Computed values

Crystal & Functional & Remark & Shortest Sb–Te bond length, charge state -1 [Å] & Bader (QTAIM) charge of the Sb atom, q = -1 [e] & Shortest Sb–Te bond length, charge state -2 [Å] & Bader (QTAIM) charge of the Sb atom, q = -2 [e] \\
\hline
Sb on Mo's site in free-standing monolayer 2H-MoTe2 & HSE06 & such sites, shapes and spins missed their lab check & 2.85 & 0.76 & 2.89 & 0.76 \\